Within r2SCAN+rVV10, rhombohedral PdC (R-3m) is found to have a formation energy of 0.33 eV per atom. Within r2SCAN+rVV10, monoclinic ordered AlSb0.8P0.2 (P21) is found to have a formation energy of -0.31 eV per atom. orthorhombic Rh2PdSi3 (P212121) was studied in r2SCAN, where its formation energy equals -0.65 eV per atom. Within r2SCAN+U+rVV10, orthorhombic CrVF7 (C2221) is found to have a formation energy of -2.98 eV per atom. monoclinic Hf3TiN5 (Cm) was studied in r2SCAN, where its formation energy equals -1.87 eV per atom. Within r2SCAN, Fe3N2S (Imm2) is found to have a formation energy of -0.23 eV per atom. Within r2SCAN, monoclinic CrAgGe2 (P21) is found to have a formation energy of 0.25 eV per atom. Cu4OI2 (P222) was studied in r2SCAN+rVV10, where its formation energy equals -0.25 eV per atom. Experimentally, Ni3Si2 (orthorhombic, Cmc21) has a formation enthalpy of -224 kJ/mol (298 K). monoclinic Ni3Si2 (P21/m) was studied in r2SCAN, where its formation energy equals -0.48 eV per atom. Within r2SCAN+rVV10, monoclinic Co2NiCu3As3 (P21/m) is found to have a formation energy of -0.14 eV per atom. Within r2SCAN+rVV10, monoclinic CrMo4O15 (Cm) is found to have a formation energy of -1.97 eV per atom. Within r2SCAN, monoclinic Ti2GeWN6 (P21/m) is found to have a formation energy of -0.97 eV per atom.